Within r²SCAN+rVV10, wurtzite AlN co-doped with Ca (16.7% of cation sites) and Hf (16.7% of cation sites) ((0001) film at -2% biaxial strain, one quasi-random Al32Ca8Hf8N48 cell, uniform polarization reversal through the layered hexagonal structure) (remark: not checked against measurements) is found to have a ferroelectric switching energy barrier of 447.6 meV per formula unit, a reaction energy of polarization switching, E_final − E_initial, without dopant rearrangement of -15.5 meV per formula unit and a spontaneous polarisation along c, taken as half the switched charge of 123.7 μC/cm².
ZrO2 (polar orthorhombic Pca2₁) doped with Er on 6.25% of the cation sublattice and charge-balanced by vacancies on 1.56% of O sites ((001) film at +2% biaxial strain, one quasi-random Zr30Er2O63 cell, uniform polarization reversal with the polar and spacer layers swapping roles) was studied in HSE06 on r²SCAN+rVV10 geometries (remark: not checked against measurements; the path passes a structure below both polar states; probably an upper bound; may be too low, as this method's own top may lie elsewhere), where its ferroelectric switching energy barrier equals 3.4 meV per formula unit.
Hf0.5Zr0.5O2 (polar orthorhombic Pca2₁) doped with Sc on 12.5% of the cation sublattice and charge-balanced by vacancies on 3.12% of O sites ((111) film at -2% biaxial strain, one quasi-random Hf14Zr14Sc4O62 cell, lowest unconstrained path found for polarization reversal in 32 formula units) was studied in HSE06 on r²SCAN+rVV10 geometries (remark: not checked against measurements; the polar phase is strongly distorted), where its ferroelectric switching energy barrier equals 9.9 meV per formula unit.
Within r²SCAN+rVV10, Y- and V-codoped o-ZrO2 (Pca2₁), Y at 9.38% and V at 9.38% of the cation sublattice (stress-free, one quasi-random Zr26Y3V3O64 cell, uniform polarization reversal with oxygen crossing the cation planes, through Pbcm) (remark: not checked against measurements; the polar phase is strongly distorted) is found to have a ferroelectric switching energy barrier of 98.4 meV per formula unit, a reaction energy of polarization switching, E_final − E_initial, without dopant rearrangement of 10.3 meV per formula unit and a spontaneous polarisation along c, taken as half the switched charge of 81.9 μC/cm².
Within HSE06 on r²SCAN+rVV10 geometries, wurtzite AlN co-doped with Mg (8.33% of cation sites) and Si (8.33% of cation sites) ((0001) film at -1% biaxial strain, one quasi-random Al40Mg4Si4N48 cell, lowest unconstrained path found for polarization reversal in 48 formula units) (remark: not checked against measurements) is found to have a ferroelectric switching energy barrier of 83.5 meV per formula unit.
Hf0.5Zr0.5O2 (polar orthorhombic Pca2₁) doped with Ba on 3.12% of the cation sublattice and charge-balanced by vacancies on 1.56% of O sites ((001) film at -3% biaxial strain, one quasi-random Zr16Hf15BaO63 cell, uniform polarization reversal with oxygen crossing the cation planes, through Pbcm) was studied in DFT-PBEsol (remark: not checked against measurements), where its ferroelectric switching energy barrier equals 105.3 meV per formula unit, its reaction energy of polarization switching, E_final − E_initial, without dopant rearrangement equals 0.4 meV per formula unit and its spontaneous polarisation along c, taken as half the switched charge equals 61.8 μC/cm².
Within r²SCAN+rVV10, ZrO2 (polar orthorhombic Pca2₁) doped with Lu on 6.25% of the cation sublattice and charge-balanced by vacancies on 1.56% of O sites ((001) film at +2% biaxial strain, one quasi-random Zr30Lu2O63 cell, uniform polarization reversal through the tetragonal structure) (remark: not checked against measurements; the tetragonal structure is no minimum here, so the path may pass by others) is found to have a ferroelectric switching energy barrier of 32.4 meV per formula unit, a reaction energy of polarization switching, E_final − E_initial, without dopant rearrangement of 7.7 meV per formula unit and a spontaneous polarisation along c, taken as half the switched charge of 41.8 μC/cm².
Within DFT-PBEsol, wurtzite ZnS with Mg on 8.33% of the cation sites (stress-free, one quasi-random Zn44Mg4S48 cell, uniform polarization reversal through the layered hexagonal structure) (remark: not checked against measurements) is found to have a ferroelectric switching energy barrier of 313.0 meV per formula unit and a reaction energy of polarization switching, E_final − E_initial, without dopant rearrangement of 0.0 meV per formula unit.
wurtzite AlN co-doped with Be (8.33% of cation sites) and Sn (8.33% of cation sites) (stress-free, one quasi-random Al40Be4Sn4N48 cell, lowest unconstrained path found for polarization reversal in 48 formula units) was studied in DFT-PBEsol (remark: not checked against measurements), where its ferroelectric switching energy barrier equals 83.5 meV per formula unit.
Sc- and V-codoped o-ZrO2 (Pca2₁), Sc at 6.25% and V at 6.25% of the cation sublattice (stress-free, one quasi-random Zr28Sc2V2O64 cell, uniform polarization reversal through the tetragonal structure) was studied in r²SCAN+rVV10 (remark: not checked against measurements; the path passes a structure below both polar states), where its ferroelectric switching energy barrier equals 11.4 meV per formula unit.
wurtzite GaN with Zn on 8.33% of the cation sites and Zr on 8.33% of the cation sites ((0001) film at -2% biaxial strain, one quasi-random Ga40Zn4Zr4N48 cell, lowest unconstrained path found for polarization reversal in 48 formula units) was studied in DFT-PBEsol (remark: not checked against measurements), where its ferroelectric switching energy barrier equals 107.7 meV per formula unit.
wurtzite AlN co-doped with Be (16.7% of cation sites) and Ge (16.7% of cation sites) (stress-free, one quasi-random Al32Be8Ge8N48 cell, lowest unconstrained path found for polarization reversal in 48 formula units) was studied in r²SCAN+rVV10 (remark: not checked against measurements), where its ferroelectric switching energy barrier equals 89.8 meV per formula unit.
wurtzite GaN co-doped with Mg (8.33% of cation sites) and Ge (8.33% of cation sites) (stress-free, one quasi-random Ga40Mg4Ge4N48 cell, uniform polarization reversal through the layered hexagonal structure) was studied in DFT (LDA) (remark: not checked against measurements), where its ferroelectric switching energy barrier equals 425.9 meV per formula unit, its reaction energy of polarization switching, E_final − E_initial, without dopant rearrangement equals 1.9 meV per formula unit and its spontaneous polarisation along c, taken as half the switched charge equals 135.7 μC/cm².
Within r²SCAN+rVV10, wurtzite GaN co-doped with Be (12.5% of cation sites) and Ti (12.5% of cation sites) (stress-free, one quasi-random Ga36Be6Ti6N48 cell, uniform polarization reversal through the layered hexagonal structure) (remark: not checked against measurements) is found to have a ferroelectric switching energy barrier of 338.3 meV per formula unit, a reaction energy of polarization switching, E_final − E_initial, without dopant rearrangement of 1.1 meV per formula unit and a spontaneous polarisation along c, taken as half the switched charge of 134.0 μC/cm².
wurtzite AlN co-doped with Li (8.33% of cation sites) and P (8.33% of cation sites) (stress-free, one quasi-random Al40Li4P4N48 cell, uniform polarization reversal through the layered hexagonal structure) was studied in DFT-PBEsol (remark: not checked against measurements), where its ferroelectric switching energy barrier equals 127.6 meV per formula unit, its reaction energy of polarization switching, E_final − E_initial, without dopant rearrangement equals 10.3 meV per formula unit and its spontaneous polarisation along c, taken as half the switched charge equals 133.5 μC/cm².
AlN (wurtzite), Y content 8.33% of cation sites ((0001) film at -1% biaxial strain, one quasi-random Al44Y4N48 cell, uniform polarization reversal through the layered hexagonal structure) was studied in DFT-PBEsol (remark: not checked against measurements), where its ferroelectric switching energy barrier equals 442.2 meV per formula unit and its reaction energy of polarization switching, E_final − E_initial, without dopant rearrangement equals 0.5 meV per formula unit.